1. NiRu3Si8 [#221]: PBE alloy formation enthalpy from the Fm-3m parent compounds NiSi2 and RuSi2 -38.05 meV per atom
2. B1 aluminum nitride, (110) facet, 4.3 Å thick film: PBEsol electron work function 4.42 eV; vs expt.: AlN (P63mc): work function = 4.7 eV